Relaxed structures from a DFT study of Ge on Ga's site at the Ga core of the Lomer edge dislocation in GaAs (F-43m)

They can include metastable forms and reference structures, such as a clean host or a free molecule. Learned potentials proposed many of the starting structures, and made any amorphous part.

The defect in the dipole's cell (As280Ga279Ge, charge +1), relaxed in r2SCAN:
560
Lattice="19.9079 -20.1493 -2.0116 19.9108 20.1493 1.9971 0 0 16.0337" pbc="T T T"
Ga 19.949 -18.003 -0.007
As 22.043 -16.563 -0.008
As 18.073 -16.512 -0.007
Ga 24.434 -12.283 -0.01
Ga 20.441 -12.25 -0.007
Ga 16.547 -12.144 -0.006
Ga 12.632 -11.981 -0.005
As 26.512 -10.883 -0.01
As 18.532 -10.754 -0.005
As 22.455 -10.813 -0.009
As 10.615 -10.676 -0.002
As 14.639 -10.68 -0.004
Ga 8.63 -6.677 -0.005
Ga 12.604 -6.682 -0.005
Ga 16.497 -6.559 -0.01
Ga 20.373 -6.479 -0.008
Ga 24.381 -6.469 -0.01
Ga 28.471 -6.377 -0.011
Ga 32.583 -6.377 -0.012
As 10.62 -5.369 0.004
As 6.729 -5.222 -0.004
As 14.497 -5.215 -0.011
As 18.358 -5.04 -0.005
As 22.321 -5.028 -0.008
As 26.358 -4.975 -0.01
As 34.695 -4.975 -0.012
As 30.527 -4.854 -0.011
Ga 9.387 -1.221 0.01
Ga 11.817 -1.198 0.009
Ga 5.543 -0.821 0.002
Ga 15.687 -0.819 0.001
Ga 1.537 -0.743 0
Ga 19.697 -0.743 -0.006
Ga 23.731 -0.699 -0.009
Ga 37.322 -0.698 -0.014
Ga 27.821 -0.621 -0.01
Ga 33.232 -0.62 -0.012
As 19.553 -19.404 1.997
Ga 18.292 -15.096 1.997
Ga 22.257 -15.14 1.996
As 20.328 -13.671 1.997
As 24.346 -13.736 1.995
As 16.477 -13.519 1.999
Ga 18.529 -9.357 1.996
Ga 22.457 -9.368 1.995
Ga 26.502 -9.392 1.994
Ga 30.526 -9.399 1.993
Ga 10.616 -9.332 2
Ga 14.629 -9.335 1.999
As 8.607 -8.015 2.001
As 12.626 -8.017 2.001
As 16.575 -7.927 1.996
As 20.472 -7.901 1.997
As 24.465 -7.929 1.994
As 28.513 -7.874 1.993
Ga 10.616 -4.026 2.002
Ga 6.84 -3.861 2.001
Ga 14.39 -3.857 1.998
Ga 18.167 -3.625 1.998
Ga 22.135 -3.597 1.996
Ga 26.224 -3.52 1.994
Ga 34.83 -3.52 1.992
Ga 30.527 -3.36 1.993
As 8.79 -2.512 2.002
As 12.439 -2.509 1.991
As 5.116 -2.213 2.004
As 16.114 -2.212 2
As 20.052 -2.148 1.997
As 24.061 -2.117 1.995
As 36.991 -2.117 1.99
As 28.225 -2.023 1.994
As 32.828 -2.023 1.992
Ga 8.181 1.918 2.006
Ga 13.043 1.921 2.006
Ga 4.051 2.101 2.005
Ga 17.18 2.101 1.999
Ga 21.193 2.146 1.996
Ga 25.13 2.205 1.996
Ga 35.923 2.206 1.99
Ga 28.793 2.681 1.994
Ga 32.26 2.682 1.992
As 10.615 3.112 2.002
As 6.239 3.471 2.002
As 14.99 3.468 1.999
As 19.098 3.585 1.997
As 23.069 3.637 1.996
As 26.77 3.932 1.994
As 34.282 3.933 1.992
As 30.526 4.278 1.993
Ga 8.601 7.723 2.002
Ga 12.634 7.723 2.001
Ga 16.707 7.862 1.996
Ga 20.701 7.898 1.996
Ga 24.596 8.006 1.995
Ga 28.51 8.169 1.994
As 10.618 9.245 2
As 14.631 9.266 1.999
As 18.686 9.332 1.997
As 22.61 9.394 1.996
As 26.503 9.469 1.996
Ga 24.643 13.585 1.994
Ga 16.764 13.68 1.999
Ga 20.771 13.67 1.997
As 18.824 15.121 1.997
As 22.785 15.11 1.997
Ga 19.949 -18.003 4.001
As 22.043 -16.564 4
As 18.073 -16.512 4.001
Ga 24.433 -12.283 3.999
Ga 20.439 -12.247 4.001
Ga 16.546 -12.142 4.002
Ga 12.631 -11.978 4.003
As 26.512 -10.882 3.998
As 22.454 -10.813 3.999
As 10.616 -10.672 4.004
As 14.639 -10.679 4.003
As 18.53 -10.75 4.002
Ga 8.632 -6.673 4.005
Ga 12.599 -6.674 4.003
Ga 16.498 -6.561 4.002
Ga 20.372 -6.477 4
Ga 24.381 -6.469 3.998
Ga 28.47 -6.377 3.997
Ga 32.583 -6.377 3.996
As 10.616 -5.36 4.004
As 6.727 -5.222 4.005
As 14.501 -5.219 4.003
As 18.357 -5.038 4.001
As 22.32 -5.028 4
As 26.358 -4.975 3.998
As 34.694 -4.975 3.996
As 30.526 -4.854 3.997
Ga 9.397 -1.231 4.004
Ga 11.831 -1.23 4.004
Ga 5.547 -0.82 4.007
Ga 15.681 -0.816 4.002
Ga 1.537 -0.743 4.008
Ga 19.696 -0.742 4.001
Ga 23.731 -0.699 3.999
Ga 37.322 -0.699 3.995
Ga 27.821 -0.621 3.998
Ga 33.232 -0.62 3.996
As 7.747 0.531 4.006
As 13.482 0.532 4.003
As 3.674 0.697 4.008
As 17.557 0.697 4.001
As 21.588 0.746 4
As 25.624 0.817 4
As 35.429 0.818 3.994
As 29.283 1.344 3.998
As 31.77 1.345 3.996
Ga 10.616 4.642 4.004
Ga 6.403 4.915 4.006
Ga 14.829 4.914 4.003
Ga 18.885 5.009 4.001
Ga 22.851 5.053 4.001
Ga 26.68 5.305 3.999
Ga 34.373 5.305 3.996
Ga 30.526 5.577 3.997
As 8.582 6.217 4.005
As 12.651 6.217 4.004
As 16.794 6.41 4.003
As 20.814 6.476 4.001
As 24.665 6.63 4
As 28.516 6.836 3.999
As 32.536 6.837 3.997
Ga 14.642 10.757 4.003
Ga 18.685 10.778 4.002
Ga 22.611 10.789 3.999
Ga 26.515 10.816 3.998
As 16.678 12.219 4.003
As 20.669 12.246 4.001
As 24.565 12.218 3.998
As 12.631 12.275 4.004
Ga 22.977 16.522 4.001
Ga 19.01 16.552 4.002
As 21.091 18.001 4.001
As 19.553 -19.403 6.005
Ga 18.292 -15.096 6.005
Ga 22.258 -15.14 6.004
As 20.328 -13.672 6.004
As 24.348 -13.737 6.004
As 16.477 -13.519 6.006
Ga 18.529 -9.357 6.007
Ga 22.457 -9.367 6.003
Ga 26.502 -9.392 6.002
Ga 30.526 -9.398 6.001
Ga 10.616 -9.332 6.009
Ga 14.629 -9.335 6.006
As 8.607 -8.015 6.009
As 12.626 -8.017 6.006
As 16.575 -7.927 6.008
As 20.472 -7.9 6.004
As 24.465 -7.929 6.003
As 28.513 -7.874 6.002
Ga 10.616 -4.026 6.006
Ga 6.84 -3.861 6.009
Ga 14.39 -3.857 6.008
Ga 18.167 -3.625 6.004
Ga 22.135 -3.597 6.004
Ga 26.224 -3.52 6.002
Ga 34.83 -3.52 6
Ga 30.527 -3.36 6.001
As 8.79 -2.512 6.006
As 12.439 -2.509 6.017
As 5.116 -2.213 6.01
As 16.114 -2.212 6.003
As 20.052 -2.148 6.004
As 24.061 -2.117 6.004
As 36.991 -2.117 5.999
As 28.225 -2.023 6.002
As 32.828 -2.023 6
Ga 8.181 1.917 6.005
Ga 13.043 1.921 5.999
Ga 4.052 2.1 6.011
Ga 17.18 2.101 6.003
Ga 21.193 2.146 6.004
Ga 25.13 2.205 6.004
Ga 35.923 2.206 5.998
Ga 28.793 2.681 6.002
Ga 32.26 2.682 6.001
As 10.615 3.112 6.007
As 6.239 3.471 6.009
As 14.99 3.468 6.007
As 19.098 3.585 6.006
As 23.069 3.637 6.005
As 26.77 3.932 6.002
As 34.282 3.933 6
As 30.526 4.278 6.001
Ga 8.601 7.724 6.008
Ga 12.634 7.723 6.007
Ga 16.707 7.862 6.009
Ga 20.702 7.899 6.005
Ga 24.597 8.008 6.003
Ga 28.511 8.171 6.002
As 10.617 9.246 6.009
As 14.631 9.266 6.008
As 18.686 9.332 6.008
As 22.611 9.396 6.004
As 26.504 9.472 6.003
Ga 24.643 13.586 6.003
Ga 16.764 13.68 6.007
Ga 20.771 13.671 6.005
As 18.823 15.121 6.006
As 22.784 15.11 6.004
Ga 19.951 -18.003 8.009
As 22.045 -16.564 8.008
As 18.074 -16.512 8.009
Ga 24.434 -12.283 8.007
Ga 20.441 -12.25 8.008
Ga 16.547 -12.144 8.01
Ga 12.632 -11.981 8.011
As 26.512 -10.883 8.006
As 18.532 -10.754 8.009
As 22.455 -10.813 8.007
As 10.615 -10.676 8.011
As 14.639 -10.68 8.01
Ga 8.63 -6.677 8.015
Ga 12.604 -6.682 8.011
Ga 16.497 -6.56 8.015
Ga 20.373 -6.479 8.008
Ga 24.381 -6.469 8.007
Ga 28.471 -6.377 8.006
Ga 32.583 -6.377 8.005
As 10.62 -5.369 8.005
As 6.729 -5.222 8.014
As 14.497 -5.215 8.017
As 18.358 -5.04 8.006
As 22.321 -5.028 8.008
As 26.358 -4.975 8.006
As 34.694 -4.975 8.004
As 30.527 -4.854 8.005
Ga 9.387 -1.221 7.998
Ga 11.818 -1.198 7.999
Ga 5.543 -0.821 8.012
Ga 15.687 -0.819 8.003
Ga 1.537 -0.743 8.015
Ga 19.697 -0.743 8.008
Ga 23.731 -0.699 8.008
Ga 37.322 -0.699 8.003
Ga 27.821 -0.621 8.006
Ga 33.232 -0.62 8.004
As 7.74 0.537 8.012
As 13.487 0.538 8.006
As 3.673 0.698 8.016
As 17.558 0.697 8.008
As 21.588 0.746 8.008
As 25.624 0.817 8.008
As 35.429 0.818 8.003
As 29.283 1.344 8.006
As 31.77 1.344 8.005
Ga 10.617 4.647 8.004
Ga 6.404 4.913 8.013
Ga 14.822 4.904 8.014
Ga 18.883 5.008 8.01
Ga 22.85 5.053 8.008
Ga 26.68 5.305 8.006
Ga 34.373 5.305 8.004
Ga 30.526 5.577 8.005
As 8.581 6.218 8.013
As 12.651 6.217 8.012
As 16.789 6.405 8.015
As 20.812 6.475 8.01
As 24.665 6.63 8.007
As 28.516 6.836 8.006
As 32.536 6.837 8.004
Ga 14.642 10.757 8.012
Ga 18.686 10.78 8.011
Ga 22.612 10.789 8.009
Ga 26.515 10.816 8.007
As 16.678 12.22 8.011
As 20.67 12.248 8.009
As 24.565 12.218 8.008
As 12.631 12.275 8.012
Ga 22.977 16.522 8.008
Ga 19.01 16.552 8.01
As 21.091 18.001 8.009
As 19.559 -19.404 10.014
Ga 18.293 -15.096 10.013
Ga 22.258 -15.14 10.012
As 20.329 -13.672 10.013
As 24.348 -13.736 10.011
As 16.477 -13.52 10.015
Ga 18.535 -9.363 10.013
Ga 22.459 -9.368 10.012
Ga 26.503 -9.392 10.011
Ga 30.526 -9.398 10.01
Ga 10.615 -9.338 10.016
Ga 14.631 -9.339 10.015
As 8.606 -8.022 10.015
As 12.625 -8.024 10.013
As 16.58 -7.936 10.013
As 20.474 -7.902 10.012
As 24.466 -7.929 10.011
As 28.513 -7.874 10.01
Ga 10.607 -4.06 10.016
Ga 6.832 -3.868 10.022
Ga 14.416 -3.871 10.035
Ga 18.176 -3.634 10.012
Ga 22.137 -3.599 10.012
Ga 26.224 -3.52 10.011
Ga 34.831 -3.52 10.009
Ga 30.528 -3.36 10.01
As 8.8 -2.526 9.994
As 12.435 -2.528 10.007
As 5.12 -2.211 10.019
As 16.124 -2.215 10.006
As 20.054 -2.148 10.013
As 24.061 -2.117 10.012
As 36.993 -2.117 10.007
As 28.225 -2.023 10.011
As 32.829 -2.023 10.009
Ga 8.191 1.921 10.008
Ga 13.016 1.918 9.998
Ga 4.055 2.101 10.018
Ga 17.177 2.099 10.011
Ga 21.191 2.146 10.012
Ga 25.129 2.205 10.012
Ga 35.924 2.206 10.007
Ga 28.793 2.681 10.01
Ga 32.26 2.682 10.009
As 10.611 3.119 10.013
As 6.244 3.47 10.02
As 14.979 3.454 10.026
As 19.094 3.584 10.014
As 23.067 3.637 10.013
As 26.77 3.932 10.01
As 34.283 3.933 10.008
As 30.526 4.278 10.009
Ga 8.602 7.724 10.017
Ga 12.633 7.725 10.015
Ga 16.707 7.864 10.015
Ga 20.701 7.899 10.013
Ga 24.596 8.006 10.011
Ga 28.51 8.169 10.01
As 10.617 9.246 10.017
As 14.63 9.266 10.016
As 18.687 9.334 10.015
As 22.61 9.395 10.012
As 26.503 9.469 10.01
Ga 24.643 13.585 10.013
Ga 16.764 13.68 10.016
Ga 20.771 13.671 10.014
As 18.824 15.122 10.014
As 22.786 15.111 10.013
Ga 19.951 -18.003 12.018
As 22.045 -16.564 12.016
As 18.074 -16.512 12.017
Ga 24.434 -12.283 12.016
Ga 20.442 -12.25 12.017
Ga 16.548 -12.145 12.019
Ga 12.632 -11.982 12.02
As 26.512 -10.883 12.015
As 18.533 -10.754 12.018
As 22.455 -10.813 12.016
As 10.615 -10.677 12.021
As 14.64 -10.682 12.019
Ga 8.625 -6.689 12.022
Ga 12.6 -6.693 12.02
Ga 16.513 -6.576 12.019
Ga 20.376 -6.481 12.017
Ga 24.383 -6.47 12.015
Ga 28.471 -6.377 12.014
Ga 32.583 -6.377 12.013
As 10.615 -5.38 12.021
As 6.727 -5.23 12.022
As 14.508 -5.244 12.02
As 18.361 -5.042 12.018
As 22.322 -5.029 12.017
As 26.359 -4.975 12.015
As 34.695 -4.975 12.013
As 30.527 -4.854 12.014
Ga 9.325 -1.299 12.021
Ge 11.835 -1.284 12.021
Ga 5.554 -0.824 12.024
Ga 15.708 -0.847 12.019
Ga 1.543 -0.744 12.024
Ga 19.696 -0.747 12.018
Ga 23.729 -0.699 12.016
Ga 37.325 -0.699 12.011
Ga 27.821 -0.621 12.015
Ga 33.233 -0.62 12.013
As 7.776 0.544 12.023
As 13.47 0.511 12.019
As 3.686 0.699 12.024
As 17.552 0.7 12.018
As 21.584 0.746 12.017
As 25.622 0.817 12.017
As 35.431 0.818 12.011
As 29.283 1.344 12.014
As 31.77 1.345 12.013
Ga 10.618 4.647 12.021
Ga 6.405 4.915 12.023
Ga 14.825 4.914 12.019
Ga 18.883 5.008 12.018
Ga 22.85 5.053 12.017
Ga 26.679 5.304 12.015
Ga 34.373 5.305 12.013
Ga 30.526 5.577 12.014
As 8.582 6.218 12.022
As 12.651 6.219 12.021
As 16.792 6.409 12.019
As 20.812 6.475 12.018
As 24.665 6.63 12.015
As 28.516 6.836 12.014
As 32.536 6.836 12.012
Ga 14.642 10.757 12.02
Ga 18.685 10.78 12.019
Ga 22.61 10.787 12.016
Ga 26.512 10.812 12.015
As 16.678 12.22 12.02
As 20.669 12.247 12.018
As 24.563 12.215 12.015
As 12.631 12.275 12.021
Ga 22.978 16.521 12.017
Ga 19.011 16.552 12.019
As 21.095 18.002 12.017
As 19.553 -19.403 14.022
Ga 18.292 -15.097 14.022
Ga 22.258 -15.14 14.021
As 20.329 -13.672 14.021
As 24.348 -13.737 14.019
As 16.477 -13.52 14.024
Ga 18.535 -9.363 14.024
Ga 22.459 -9.368 14.02
Ga 26.503 -9.392 14.019
Ga 30.526 -9.398 14.019
Ga 10.615 -9.338 14.026
Ga 14.631 -9.34 14.024
As 8.606 -8.022 14.028
As 12.625 -8.024 14.027
As 16.58 -7.936 14.026
As 20.474 -7.902 14.022
As 24.466 -7.929 14.02
As 28.513 -7.874 14.019
Ga 10.607 -4.06 14.026
Ga 6.832 -3.868 14.021
Ga 14.416 -3.87 14.005
Ga 18.176 -3.634 14.024
Ga 22.137 -3.599 14.021
Ga 26.224 -3.52 14.019
Ga 34.831 -3.52 14.017
Ga 30.528 -3.361 14.018
As 8.8 -2.527 14.048
As 12.435 -2.528 14.035
As 5.12 -2.211 14.028
As 16.124 -2.215 14.031
As 20.054 -2.148 14.023
As 24.061 -2.117 14.021
As 36.993 -2.117 14.016
As 28.225 -2.023 14.019
As 32.829 -2.023 14.017
Ga 8.191 1.922 14.038
Ga 13.016 1.918 14.041
Ga 4.055 2.101 14.03
Ga 17.177 2.099 14.024
Ga 21.191 2.146 14.022
Ga 25.129 2.205 14.021
Ga 35.924 2.206 14.015
Ga 28.793 2.681 14.019
Ga 32.26 2.682 14.017
As 10.611 3.119 14.029
As 6.244 3.47 14.025
As 14.979 3.455 14.013
As 19.094 3.584 14.022
As 23.067 3.637 14.021
As 26.77 3.932 14.019
As 34.283 3.933 14.017
As 30.526 4.278 14.018
Ga 8.602 7.724 14.027
Ga 12.633 7.725 14.026
Ga 16.707 7.864 14.023
Ga 20.701 7.898 14.022
Ga 24.595 8.005 14.02
Ga 28.51 8.168 14.019
As 10.617 9.246 14.026
As 14.63 9.266 14.024
As 18.687 9.333 14.023
As 22.609 9.394 14.02
As 26.503 9.469 14.02
Ga 24.638 13.581 14.02
Ga 16.764 13.68 14.024
Ga 20.77 13.67 14.022
As 18.824 15.121 14.023
As 22.785 15.11 14.021
As 7.74 0.538 16.033
As 13.487 0.538 16.033
As 3.673 0.698 16.033
As 17.558 0.697 16.027
As 21.588 0.746 16.025
As 25.624 0.818 16.025
As 35.429 0.818 16.019
As 29.283 1.344 16.023
As 31.77 1.345 16.022
Ga 10.617 4.646 16.038
Ga 6.404 4.913 16.032
Ga 14.822 4.904 16.025
Ga 18.883 5.008 16.026
Ga 22.85 5.052 16.026
Ga 26.679 5.304 16.024
Ga 34.373 5.305 16.021
Ga 30.526 5.577 16.023
As 8.581 6.217 16.031
As 12.651 6.217 16.029
As 16.789 6.405 16.024
As 20.812 6.475 16.026
As 24.665 6.629 16.024
As 28.516 6.836 16.024
As 32.536 6.836 16.022
Ga 14.642 10.757 16.029
Ga 18.685 10.779 16.027
Ga 22.61 10.787 16.025
Ga 26.512 10.812 16.025
As 16.678 12.22 16.028
As 20.669 12.247 16.026
As 24.563 12.215 16.025
As 12.631 12.275 16.029
Ga 22.978 16.52 16.026
Ga 19.011 16.552 16.027
As 21.094 18.002 16.026
